First-principles data

[PET-MAD (a learned potential)] germanium migration along the Si⁰–Si³⁺–O pathway in model A of the interface between (001) silicon and SiO2 (entry 2, with Si–Si bond length 2.33 Å and Si–O–Si bond angle 124°) under an applied strain of +0.6%: ΔE of the hop = 0.620 eV, migration energy barrier = 1.27 eV
[HSE06 (CP2K, on a learned potential's structure)] P diffusion along the Si²⁺-O-Ge path with Ge on the Si⁴⁺ site in Si(001)/SiO2 interface model A (across 27, Si-O-Si bond angle 161°): formation energy with respect to the atom in crystalline silicon = 3.39 eV, migration energy barrier = 1.02 eV
[PET-MAD (a learned potential)] B hopping along Si⁴⁺-O-Si⁴⁺ in amorphous SiO2, model B (across 27: Si-O-Si 137°): ΔE of the hop = -0.321 eV, migration energy barrier = 0.812 eV
[PET-MAD (a learned potential)] O on Al–Zr–Al(111) under +10.5% strain: Ead of O at 1/4 ML coverage = -5.62 eV, adsorption energy of oxygen on increasing the coverage from 1/4 to 1/2 ML = -5.81 eV, differential adsorption energy of oxygen on going from 1/2 to 1 monolayer = -6.27 eV, wavenumber of the perpendicular mode of adsorbed O at 1/4 ML = 267 cm-1
[ωB97M-V (Psi4, def2-TZVPD)] oxidative addition of the H3Si–PH2 bond to SnHF: dissociation energy of the complex back to reactants = 58.56 kJ mol⁻¹, reaction energy ΔE = -65.54 kJ mol⁻¹
[PET-MAD (a learned potential)] Se hopping along Si⁴⁺-O-Al(for Si⁴⁺) in amorphous SiO2, model B (across 2: Si-O-Si 117°): formation energy with respect to the atom in crystalline silicon = 1.32 eV, ΔE of the hop = -0.597 eV
[the mean of r2SCAN and BEEF-vdW] O2 on bare Pd_ML/Pt(111): activation energy for O2 dissociation = 0.00 eV, ΔE for dissociative adsorption of O2 = -2.24 eV, surface work function (WF) before interaction with the incident O2 = 5.22 eV
[the mean of r2SCAN and BEEF-vdW] O adsorbed on monolayer Pt on Ag(111) under +3% strain: Ead of O at 1/4 ML coverage = -1.89 eV, adsorption energy of oxygen on increasing the coverage from 1/4 to 1/2 ML = -1.20 eV, differential adsorption energy of oxygen on going from 1/2 to 1 monolayer = 0.386 eV, wavenumber of the perpendicular mode of adsorbed O at 1/4 ML = 301 cm-1, energy to exchange the top two layers with adsorbed oxygen = 0.36 eV per atom